4H-SiC (P63mc) with V on 2.78% of the Si sites (1.3×10²¹ cm⁻³) (periodic array of neutral dopants, site beside 4 C (quasi-cubic), at the undoped r2SCAN lattice, site symmetry m, no spin-orbit coupling) was studied in HSE06 on r2SCAN geometries (remark: not checked against measurements; another form is close in energy, and other methods may prefer it), where its doping-induced valence band edge shift (aligned at the host cores) equals -0.088 eV, its Bloch character retained by the valence band edge equals 92 %, its percentage contribution of vanadium to the valence band maximum (VBM) equals 1.3 %, its VB edge exchange splitting (minority spin minus majority spin) equals 0.005 eV, its ΔE_CBM (doped minus undoped, host cores aligned) equals -0.075 eV and its unfolded spectral weight of the conduction band minimum equals 80 %.

P6_3mc GaN with a substitutional Al_Ga concentration of 6.1×10²⁰ cm⁻³ (1.39% of Ga sites) (periodic array of neutral dopants, at the undoped r2SCAN lattice, no spin-orbit coupling) was studied in TASK on r2SCAN geometries (remark: not checked against measurements), where its doping-induced valence band edge shift (aligned at the host cores) equals -0.012 eV, its Bloch character retained by the valence band edge equals 99 %, its percentage contribution of aluminum to the valence band maximum (VBM) equals 0.1 %, its ΔE_CBM (doped minus undoped, host cores aligned) equals 0.013 eV, its unfolded spectral weight of the conduction band minimum equals 100 % and its atom-projected weight of Al at the conduction band edge EC equals 0.2 %.

Within r2SCAN, InAlP2 (P-4m2) at a substitutional Be doping level of 1.4×10²¹/cm³ (12.5% of Al positions) (ordered alloy, periodic array of neutral dopants, at the undoped r2SCAN lattice, no spin-orbit coupling) (remark: not checked against measurements) is found to have a doping-induced valence band edge shift (aligned at the host cores) of 0.131 eV, a Bloch character retained by the valence band edge of 99 %, a percentage contribution of beryllium to the valence band maximum (VBM) of 0.8 %, a ΔE_CBM (doped minus undoped, host cores aligned) of 0.124 eV, an unfolded spectral weight of the conduction band minimum of 100 % and an atom-projected weight of Be at the conduction band edge EC of 1.3 %.

P6_3mc GaN with a substitutional In_Ga concentration of 6.1×10²⁰ cm⁻³ (1.39% of Ga sites) (periodic array of neutral dopants, at the undoped r2SCAN lattice, no spin-orbit coupling) was studied in r2SCAN (remark: not checked against measurements), where its doping-induced valence band edge shift (aligned at the host cores) equals 0.005 eV, its Bloch character retained by the valence band edge equals 99 %, its percentage contribution of indium to the valence band maximum (VBM) equals 0.5 %, its ΔE_CBM (doped minus undoped, host cores aligned) equals -0.017 eV, its unfolded spectral weight of the conduction band minimum equals 100 % and its atom-projected weight of In at the conduction band edge EC equals 1.4 %.

InAlP2 (P-4m2) at a substitutional Cd doping level of 1.4×10²¹/cm³ (12.5% of Al positions) (ordered alloy, periodic array of neutral dopants, at the undoped r2SCAN lattice, no spin-orbit coupling) was studied in LAK on r2SCAN geometries (remark: not checked against measurements), where its doping-induced valence band edge shift (aligned at the host cores) equals 0.124 eV, its Bloch character retained by the valence band edge equals 90 %, its percentage contribution of cadmium to the valence band maximum (VBM) equals 3.4 %, its ΔE_CBM (doped minus undoped, host cores aligned) equals 0.103 eV, its unfolded spectral weight of the conduction band minimum equals 96 % and its atom-projected weight of Cd at the conduction band edge EC equals 2.1 %.

Within TASK on r2SCAN geometries, InP (F-43m) with Ga on 6.25% of the In sites (1.2×10²¹ cm⁻³) (periodic array of neutral dopants, at the undoped r2SCAN+rVV10 lattice, no spin-orbit coupling) (remark: not checked against measurements) is found to have a doping-induced valence band edge shift (aligned at the host cores) of -0.016 eV, a Bloch character retained by the valence band edge of 99 %, a percentage contribution of gallium to the valence band maximum (VBM) of 1.1 %, a ΔE_CBM (doped minus undoped, host cores aligned) of -0.064 eV, an unfolded spectral weight of the conduction band minimum of 99 % and an atom-projected weight of Ga at the conduction band edge EC of 4.2 %.

P3̅m1 HfS2 with Ta at 6.2×10²⁰ cm⁻³ on 4.17% of Hf sites (bulk layered crystal, periodic array of neutral dopants, at the undoped r2SCAN+rVV10 lattice, site symmetry -3m, no spin-orbit coupling) was studied in r2SCAN on r2SCAN+rVV10 geometries (remark: not checked against measurements; another form is close in energy, and other methods may prefer it; its carriers are neither clearly free nor bound), where its doping-induced valence band edge shift (aligned at the host cores) equals -0.013 eV, its Bloch character retained by the valence band edge equals 100 %, its percentage contribution of tantalum to the valence band maximum (VBM) equals 0.1 % and its VB edge exchange splitting (minority spin minus majority spin) equals 0.005 eV.

Within r2SCAN, InAlP2 (P-4m2) at a substitutional Si doping level of 1.4×10²¹/cm³ (12.5% of In positions) (ordered alloy, periodic array of neutral dopants, at the undoped r2SCAN lattice, no spin-orbit coupling) (remark: not checked against measurements) is found to have a doping-induced valence band edge shift (aligned at the host cores) of -0.085 eV, a Bloch character retained by the valence band edge of 90 %, a percentage contribution of silicon to the valence band maximum (VBM) of 0.4 %, a ΔE_CBM (doped minus undoped, host cores aligned) of -0.161 eV, an unfolded spectral weight of the conduction band minimum of 92 % and an atom-projected weight of Si at the conduction band edge EC of 8.1 %.

ZnTe:P (F-43m, [P] = 1.1×10²¹ cm⁻³, 6.25% of the Te sublattice) (periodic array of neutral dopants, at the undoped r2SCAN+rVV10 lattice, no spin-orbit coupling) was studied in r2SCAN (remark: not checked against measurements), where its doping-induced valence band edge shift (aligned at the host cores) equals 0.071 eV, its Bloch character retained by the valence band edge equals 97 %, its percentage contribution of phosphorus to the valence band maximum (VBM) equals 5.1 %, its ΔE_CBM (doped minus undoped, host cores aligned) equals 0.017 eV, its unfolded spectral weight of the conduction band minimum equals 99 % and its atom-projected weight of P at the conduction band edge EC equals 3.6 %.

Within TASK on r2SCAN geometries, Si-doped GaP (F-43m, 7.7×10²⁰ cm⁻³, 3.12% of P sites substituted) (periodic array of neutral dopants, at the undoped r2SCAN lattice, no spin-orbit coupling) (remark: not checked against measurements) is found to have a doping-induced valence band edge shift (aligned at the host cores) of 0.180 eV, a Bloch character retained by the valence band edge of 90 %, a percentage contribution of silicon to the valence band maximum (VBM) of 5.7 %, a ΔE_CBM (doped minus undoped, host cores aligned) of 0.042 eV, an unfolded spectral weight of the conduction band minimum of 99 % and an atom-projected weight of Si at the conduction band edge EC of 0.6 %.

heavily lead-doped GaN (P63mc, 2.78% of the gallium replaced, 1.2×10²¹ dopant atoms/cm³) (periodic array of neutral dopants, at the undoped r2SCAN lattice, no spin-orbit coupling) was studied in r2SCAN (remark: not checked against measurements; its carriers are neither clearly free nor bound), where its doping-induced valence band edge shift (aligned at the host cores) equals 0.007 eV, its Bloch character retained by the valence band edge equals 93 %, its percentage contribution of lead to the valence band maximum (VBM) equals 0.9 % and its VB edge exchange splitting (minority spin minus majority spin) equals 0.046 eV.

Within r2SCAN, Ge-doped GaSb (F-43m, 5.5×10²⁰ cm⁻³, 3.12% of Ga sites substituted) (periodic array of neutral dopants, at the undoped r2SCAN+rVV10 lattice, no spin-orbit coupling) (remark: not checked against measurements) is found to have a doping-induced valence band edge shift (aligned at the host cores) of -0.035 eV, a Bloch character retained by the valence band edge of 100 %, a percentage contribution of germanium to the valence band maximum (VBM) of 0.6 %, a ΔE_CBM (doped minus undoped, host cores aligned) of -0.097 eV, an unfolded spectral weight of the conduction band minimum of 97 % and an atom-projected weight of Ge at the conduction band edge EC of 5.3 %.

Within r2SCAN, BP (F-43m) with Te on 3.12% of the P sites (1.3×10²¹ cm⁻³) (periodic array of neutral dopants, at the undoped r2SCAN lattice, no spin-orbit coupling) (remark: not checked against measurements) is found to have a doping-induced valence band edge shift (aligned at the host cores) of -0.048 eV, a Bloch character retained by the valence band edge of 99 %, a percentage contribution of tellurium to the valence band maximum (VBM) of 2.3 %, a ΔE_CBM (doped minus undoped, host cores aligned) of -0.098 eV, an unfolded spectral weight of the conduction band minimum of 99 % and an atom-projected weight of Te at the conduction band edge EC of 5.4 %.

Within TASK on r2SCAN geometries, monoclinic β-Ga2O3 (C2/m) with 1.11% of the O atoms replaced by S (6.3×10²⁰ cm⁻³) (periodic array of neutral dopants, site beside 3 Ga (1 of them tetrahedral), at the undoped r2SCAN lattice, no spin-orbit coupling) (remark: not checked against measurements) is found to have a doping-induced valence band edge shift (aligned at the host cores) of -0.043 eV, a Bloch character retained by the valence band edge of 82 %, a percentage contribution of sulfur to the valence band maximum (VBM) of 5.1 %, a ΔE_CBM (doped minus undoped, host cores aligned) of 0.054 eV, an unfolded spectral weight of the conduction band minimum of 99 % and an atom-projected weight of S at the conduction band edge EC of 0.6 %.

diamond (space group Fd-3m) doped with 0.781 at.% substitutional bismuth on carbon sites (1.4×10²¹ atoms/cm³) (periodic array of neutral dopants, at the undoped r2SCAN lattice, no spin-orbit coupling) was studied in r2SCAN (remark: not checked against measurements; its carriers are neither clearly free nor bound), where its doping-induced valence band edge shift (aligned at the host cores) equals 0.203 eV, its Bloch character retained by the valence band edge equals 77 %, its percentage contribution of bismuth to the valence band maximum (VBM) equals 8.1 %, its ΔE_CBM (doped minus undoped, host cores aligned) equals -0.101 eV, its unfolded spectral weight of the conduction band minimum equals 93 % and its atom-projected weight of Bi at the conduction band edge EC equals 6.9 %.

Si3Ge (P-4m2) doped with sulfur to 7.5×10²⁰ cm⁻³ (2.08% of the silicon sites) (ordered alloy, periodic array of neutral dopants, site beside 2 Si and 2 Ge, at the undoped r2SCAN lattice, site symmetry mm2, no spin-orbit coupling) was studied in HSE06 on r2SCAN geometries (remark: not checked against measurements; another form is close in energy, and other methods may prefer it; its carriers are neither clearly free nor bound), where its doping-induced valence band edge shift (aligned at the host cores) equals -0.102 eV, its Bloch character retained by the valence band edge equals 95 %, its percentage contribution of sulfur to the valence band maximum (VBM) equals 1.8 %, its ΔE_CBM (doped minus undoped, host cores aligned) equals -0.073 eV, its unfolded spectral weight of the conduction band minimum equals 95 % and its atom-projected weight of S at the conduction band edge EC equals 2.6 %.

2H-MoTe2 (P63/mmc) with Ti on 4.17% of the Mo sites (5.4×10²⁰ cm⁻³) (bulk layered crystal, periodic array of neutral dopants, at the undoped r2SCAN+rVV10 lattice, site symmetry mm2, no spin-orbit coupling) was studied in TASK on r2SCAN+rVV10 geometries (remark: not checked against measurements; another form is close in energy, and other methods may prefer it), where its doping-induced valence band edge shift (aligned at the host cores) equals 0.111 eV, its Bloch character retained by the valence band edge equals 67 %, its percentage contribution of titanium to the valence band maximum (VBM) equals 4.8 %, its VB edge exchange splitting (minority spin minus majority spin) equals 0.224 eV, its ΔE_CBM (doped minus undoped, host cores aligned) equals 0.029 eV and its unfolded spectral weight of the conduction band minimum equals 93 %.

Within TASK on r2SCAN geometries, zirconium-doped cubic SrTiO3 (space group Pm-3m), 3.7% Ti-site substitution, 6.2×10²⁰ cm⁻³ (periodic array of neutral dopants, at the undoped r2SCAN lattice, no spin-orbit coupling) (remark: not checked against measurements; forms that distort the whole host were lower) is found to have a doping-induced valence band edge shift (aligned at the host cores) of -0.015 eV, a Bloch character retained by the valence band edge of 100 %, a percentage contribution of zirconium to the valence band maximum (VBM) of 0.0 %, a ΔE_CBM (doped minus undoped, host cores aligned) of 0.022 eV, an unfolded spectral weight of the conduction band minimum of 88 % and an atom-projected weight of Zr at the conduction band edge EC of 0.2 %.